Simulation summary

C₉H₉ClO in Fdd2 | r2SCAN+rVV10 | DOS effective mass md* of the conduction band: 6.0 m0 | effective density of states for electrons at T = 300 K: 3.7e+20 cm⁻³ | energy separation to the next conduction band: 0.00 eV | hole mass: 5.0 m0 | m*_DOS,h: 5.7 m0 | effective density of states in the valence band at 300 K: 3.4e+20 cm⁻³
Li₆BeO₄ in P6₃mc | r2SCAN | in-plane (ab) electron effective mass: 0.88 m0 | me* along c: 1.5 m0
Ti3TaNb in C2/m | r2SCAN | DOS at the Fermi level (SOC included): 1.20 per eV per atom | E_coh with spin-orbit coupling: 5.50 eV/atom
RbScPo₂ in R-3m | r2SCAN+rVV10 | energy separation ΔE to the next valence band: 0.00 eV
Y₅Te₇ in C2/m | r2SCAN+rVV10 | intraband plasma frequency: 1.86 eV | √⟨v_F²⟩: 4.32 ×10⁵ m/s | λ × ρ0: 71.3 ×10⁻¹⁶ Ω m² | smallest intraband plasma frequency: 0.85 eV | plasma frequency along the direction where it is highest: 2.79 eV | product of bulk resistivity and mean free path (ρ0λ) along the optimal axis: 33.6 ×10⁻¹⁶ Ω m²
La4Ni13C4 in Cmmm | r2SCAN | absorption cross section per unit volume of a small sphere in water from 400 to 700 nm: 16 μm²/μm³ | absorption cross section per unit volume of a small sphere in water from 700 to 1350 nm: 5.7 μm²/μm³
Na₆IrO₆ in R-3 | r2SCAN | second-order elastic constant C15: -5.5 GPa
ZrTiNi₂Sn₂ in Pm | r2SCAN | occupation n_5s per Sn atom: 1.4 | Sn 5s-band center vs. VBM (occupied states): -7.67 eV | occupation n_5p per Sn atom: 3.2 | Sn 5p-band center vs. VBM (occupied states): -2.53 eV